gaseous HfCl(OMe)3⁺ (doublet, cation of: chlorotrimethoxohafnium) was studied in ωB97X-D3(BJ), where its minimum Hirshfeld spin population on a single methoxide ligand equals 0.02 and its highest Hirshfeld spin population on any one OMe ligand equals 0.96.